Calculations on the complex formed by a substitutional fluorine impurity at the oxygen site and a substitutional hafnium impurity at the yttrium site in cubic yttrium oxide (charge -1, spin 1/2, on the Y site with 6 O at a mean 2.28 Å, about C1 symmetry, nucleus: Y with 5 O at 2.22 to 2.36 Å and 1 F at 2.32 Å, with the most spin) with HSE06 hybrid DFT (remark: hardly checked against measurements for such a metal; the orbital term is left out, and may be large; the isotropic part lacks core polarization) yield a smallest-magnitude principal value of the ⁸⁹Y hyperfine tensor of -50.2 MHz, a ⁸⁹Y principal hyperfine coupling constant (intermediate in magnitude) of -50.8 MHz and a largest-magnitude principal value of the ⁸⁹Y hyperfine tensor of -59.4 MHz.

With transition-state theory on RPBE//r2SCAN+rVV10, we obtain for the reaction O-H* + O-Ta(NtBu)(NEt2)2* → (O)2Ta(NtBu)(NEt2)* + HNEt2 (later ligand exchange; following O-H* + Ta(NtBu)(NEt2)3 → O-Ta(NtBu)(NEt2)2* + HNEt2; the grafted Ta is bonded to two O and one OH of the surface) on hydroxylated monoclinic HfO2(001), with 7.6 bridging OH per nm² (1.06 nm² cell) (remark: r2SCAN+rVV10 missed its lab check on barriers) a log₁₀[k(100 °C)/s⁻¹] for the barrier-crossing step of 6.8, a log₁₀[k(200 °C)/s⁻¹] for the barrier-crossing step of 8.1, a log₁₀[k(300 °C)/s⁻¹] for the barrier-crossing step of 8.9 and a log₁₀[k(400 °C)/s⁻¹] for the barrier-crossing step of 9.5.

Calculations on an O atom (bonded to 3 Ga; 3.29 Å from the defect) at an O vacancy (charge +2; the missing O was bonded to 2 Ga and 1 Zn; nearest metals Ga at 1.9 Å, Ga at 2.1 Å, Zn at 2.5 Å, Ga at 3.4 Å and Ga at 3.5 Å) in amorphous Ga-Zn oxide (Ga:Zn = 2:1) with r2SCAN meta-GGA (remark: not checked against measurements; a learned potential made the glass; without the cell's charged background, about 0.2 eV higher per unit of positive charge; with the core hole its sign may differ) yield an initial-state O 1s binding energy relative to the average for oxygen in the defect-free film of 0.45 eV and an O 1s binding energy shift in the initial-state approximation, relative to the same atom without the defect of 0.09 eV.

With ωB97M-V/C-PCM//B3LYP-D4, we obtain for the aqueous oxidation of the Ge-H bond of GeH3-H by H2SO5 (3 further explicit waters, etchant at 1 mol/L, its parts already together, one-step oxidation) (remark: this method missed its lab check; B3LYP-D4 and ωB97M-V disagree, so the saddle may be misplaced; probably too high, as this functional overestimates saddles with a long O-O bond; ωB97M-V's barriers for Ge and SiGe are far above those from measured etch rates) a ΔG‡ at 25 °C (maximum rise in G from the reactants or any prior minimum) of 154.8 kJ mol⁻¹ and a log₁₀(k_TST/s⁻¹) per bond (25 °C, [preassociated etchant] = 1 M) of -14.3.

With r2SCAN + Landauer transport, we obtain for Zn at the Σ11 (113)[1-10] symmetric tilt grain boundary in fcc Al (substituting for Al, 7.56 solute atoms per nm²) (remark: this method missed its lab check on pure metals' clean boundaries; may not be converged) a Δγ_GB (specific resistance change from the clean GB) of 0.062 fΩ m², a specific resistance (resistance × area) of 0.409 fΩ m², an average reflection probability R of 37.0 % and a ballistic Landauer conductance per unit area of 0.9051 ×10¹⁵ S/m².

Calculations on rock salt Zn0.67Mg0.33O with Ti on 4.17% of the cation sites and compensating vacancies on 4.17% of the cation sites (stress-free, one quasi-random Zn28Mg16Ti2O48 cell) with r2SCAN+rVV10 yield a cell volume per cation of 18.97 Å^3.

With optB88-vdW//rev-vdW-DF2, we obtain for the splitting of surface-bound H2O2 into 2 surface-bound OH fragments on molybdenum(110) with a pre-existing chlorine coverage of 8.9 atoms per nm² (lateral cell area: 1.12 nm²) (remark: the same calculation in rev-vdW-DF2 missed its lab check on clean surfaces' barriers; the layer rearranges into a higher form than its reference, and a lower one may exist; the barrier may be too high, as the path starts above the reactants' lowest state; the saddle is mainly another motion than the bond's breaking) an E_a of the reverse step, with the products adsorbed apart as the reference of 5.59 eV.

Calculations on cyclo[CH2CH2CH2CH2CH2] adsorbed on Al-terminated Ni2Al3(10-11) with RPBE//rev-vdW-DF2 (remark: the same calculation in rev-vdW-DF2 missed its lab check) yield an adsorption energy (negative values indicate binding) of 0.16 eV and an E_f (vs. CH4(g), H2(g)) of 4.27 eV.

With rev-vdW-DF2, we obtain for the band of the C-C stretch of CH bonded to two C and Pt (mixed with the bend of CH bonded to two C and Pt; the 3rd highest in wavenumber of 3 such; one mode per cell) at the reacting site after the step Pt(MeCp)Me3 → C9H15Pt* + H* (Pt(MeCp)Me3 dissociates at a C-H bond of the ring's methyl) on uncovered (111) face of iridium (A_cell = 1.0 nm²) (remark: such values missed their lab check in r2SCAN+rVV10; the product may have lower forms) a harmonic wavenumber of 960 1/cm.

Calculations on interstitial phosphorus (P_i) diffusion in nickel monosilicide (NiSi) (space group Pnma) (stable configuration: substitutional P plus the Si it ejects, evaluated at the highest-energy saddle for three-dimensional diffusion, 4 Si and 5 Ni around P, host Si shifted out of lattice positions) with r2SCAN meta-GGA (remark: rough, from a coarse k-mesh) yield a relaxation volume of 19.3 Å^3.

Calculations on an In vacancy near the interface of Al2O3 on As-terminated In0.5Ga0.5As(001) (2.3 Å into the In0.5Ga0.5As from interface 2, the lower As-terminated (001) face of In0.5Ga0.5As against Al2O3, at a site bonded to 4 As) with HSE06 hybrid DFT (remark: one site in one model) yield a net spin moment, q = -3 of 0.00 μ_B and a minimum arsenic–arsenic separation across the vacancy in the -3 charge state of 3.31 angstrom.

Calculations on InAlP2 (P-4m2) with 3.12% C substitution for P (6.8×10²⁰ cm⁻³) (ordered alloy phase, periodic dopants in the neutral charge state, undoped r2SCAN lattice vectors, spin-orbit effects omitted) with r2SCAN meta-GGA (remark: not checked against measurements) yield a zone-folding-corrected Fermi velocity ratio v_F(doped)/v_F(undoped band) of 0.97, an unfolded spectral weight at the Fermi level of 98 %, a carbon admixture in the band at the Fermi energy of 2.6 % and a Fermi-surface band character from the original atom on the dopant site, before substitution of 2.4 %.

Calculations on the reaction Si-CH3 + HBr → Si-Br + CH4 of one molecule with one Si-CH3 bond in OSG network (SiCOH) of composition Si22C22O33H66 with as many CH3 groups as silicon atoms (at one 1.85 Å bond picked for a low product, with the attacked Si bonded to 2 O and 2 C, and the leaving C to 3 H and 1 Si at angles of 111°, 111° and 112° to the bond, before the molecule comes) with r2SCAN+rVV10 (remark: the glass is a bond-switching model) yield an attacked-Si Bader charge of 3.04 e and a Bader charge q(C) of the leaving atom of -0.73 e.

Calculations on an N atom (bonded to H and 2 C, and to Ti of the surface) of intact adsorbed HNMe2 on bare anatase-phase TiO2 (101) substrate (at a coverage of 0.86/nm²) with r2SCAN+rVV10 yield an interatomic distance between bonded N and H atoms of 1.02 angstrom, an interatomic distance between bonded N and C atoms of 1.47 angstrom, an adsorbate–surface N–Ti bond length of 2.29 angstrom and a vertical position with respect to the top non-H surface atom prior to adsorption of 1.4 angstrom.

With PBEsol on rescaled r2SCAN geometries, we obtain for an added chlorine atom in amorphous W2C (in one cell, at the highest saddle of the easiest endless path, with nearby atoms W 2.38, W 2.39, W 2.41, W 2.43, C 2.55, C 2.55, C 2.60, W 2.82 Å away, without zero-point energy) (remark: not checked against measurements; for H in metallic glasses such barriers are mostly above the measured ones; a learned potential made the glass) a permeation activation energy (per atom, referenced to gas-phase Cl2) of 4.89 eV.

With harmonic transition-state theory on optB88-vdW//rev-vdW-DF2, we obtain for the reaction Rh(EtCp)(cod)* → Rh(EtCp)* + cod* on Rh(111) precovered with 7.6 O per nm² (1.57 nm² cell, cod: 1,5-cyclooctadiene) (remark: the same calculation in rev-vdW-DF2 missed its lab check on clean surfaces' barriers; includes a transfer of charge that depends on the cell, and is probably overstated; the layer has a lower arrangement that the search missed; the search may have missed a lower arrangement of the layer; the path may rise further; only an estimate, as no saddle converged; may be too fast, as any rise to the separated fragments isn't counted) a log₁₀ of the forward rate constant k_f (s⁻¹) at 200 °C of -0.4, a log₁₀ of the forward rate constant k_f (s⁻¹) at 300 °C of 2.0 and a log₁₀ of the forward rate constant k_f (s⁻¹) at 400 °C of 3.7.